{"compound": "non-crystalline In–Ga–Zn oxide with [In]:[Ga]:[Zn] = 2:1:3", "system": "O atom (bonded to 1 In and 2 Zn at 1.87 to 2.05 Å), undefected host, quenched structure no. 7", "method": "HSE06 on r2SCAN geometries", "remark": "such values missed their lab check; a learned potential made the glass", "¹⁷O quadrupolar coupling constant C_Q [MHz]": 5.77}
{"compound": "wurtzite zinc(II) oxide", "space_group": "No. 186", "system": "N–Li defect pair (N_{O}–Li_{Zn}), charge -1, spin 1/2, about C3v symmetry, nucleus: Li with 3 O at 1.92 Å and 1 N at 2.32 Å, part of the defect, 2.32 Å from the atom with the most spin", "method": "PBEsol on HSE06 geometries", "⁷Li Fermi contact coupling A_iso [MHz]": 4.49, "⁷Li dipolar hyperfine coupling T (A∥ = a_iso + 2T) [MHz]": 3.06, "e²qQ/h for ⁷Li [MHz]": -0.25, "spin-up minus spin-down electron count in the atom's Voronoi cell [electrons]": 0.036}
{"compound": "bare GaP(110) surface", "system": "etch step (*F)(*PF)GaF2 → the surface without it + GaF3(g) (GaF3 leaving; once the site has reacted with 3 F2), A = 1.25 nm² per surface cell", "method": "r2SCAN+rVV10", "remark": "not checked against measurements; it's only for a move to another site", "ΔE_rxn (to adsorbed products) [eV]": -0.03}
{"compound": "MoO2Br2* → MoO2Br* + Br* on Mo(110) precovered with 3.6 C2H5/nm²", "system": "lateral cell area: 1.12 nm²", "method": "harmonic transition-state theory on RPBE//rev-vdW-DF2", "remark": "the layer rearranges into a higher form than its reference, and a lower one may exist; the saddle has no imaginary mode on a rigid slab; may be too fast, as any rise to the separated fragments isn't counted", "log10 of the forward rate coefficient in s⁻¹ at 200 °C": 8.8, "log10 of the forward rate coefficient in s⁻¹ at 300 °C": 9.5, "log10 of the forward rate coefficient in s⁻¹ at 400 °C": 10.0}
{"compound": "the reaction Cu(P(CH3)3)(Cp)* → Cu(cyclo[CCHCHCHCH])(P(CH3)3)* + H* on Al-terminated θ-CuAl2(001) precovered with 21.9 Cu per nm²", "system": "1.83 nm² cell", "method": "optB88-vdW//rev-vdW-DF2", "remark": "the same calculation in rev-vdW-DF2 missed its lab check on clean surfaces' barriers; the layer has a lower arrangement that the search missed; the surface itself rearranges; the layer is metastable", "transition-state level on the energy profile, with the gas-phase reactant as zero [eV]": -1.33, "coverage-induced shift of the transition-state energy from its clean-surface value, both relative to the gas phase [eV]": -0.49}
{"compound": "initially bare a-Al2O3 with 7.2 HCl adsorbed per nm²", "system": "A = 1.11 nm² per surface cell", "method": "RPBE//r2SCAN+rVV10", "remark": "a rebuilt layer, which a real surface needn't reach; one patch of a glass that a learned potential made", "modification-induced vacuum level shift, measured against the potential deep inside the slab [eV]": 1.07}
{"compound": "β-Ga2O3", "space_group": "C2/m", "system": "Al on Ga's site next to a vacancy of O, on the Ga site with 6 O neighbours at a mean 2.00 Å and the O site with 3 Ga neighbours at a mean 1.87 Å, net spin 1 μB at charge +1 and 0 μB at charge 0, in a metastable form at charge +1", "method": "DD-r2SCAN", "remark": "one charge is never the lowest (negative U); the pair isn't bound at some charges", "mass-weighted displacement ΔQ between charge states +1 and 0 [amu^½ Å]": 3.47, "maximum displacement of any atom between the q = +1 and q = 0 geometries [Å]": 0.26}
{"compound": "wurtzite GaN", "space_group": "P63mc", "system": "Mn on Ga's site next to P on N's site, charge +1, Cs but nearly C3v symmetry, local vibrational mode: the highest of 3, mainly a stretch of Mn-P, in a phonon gap", "method": "PBEsol at r2SCAN's lattice", "remark": "its lab check passed, but had no case like this", "mode frequency (harmonic) [cm-1]": 449}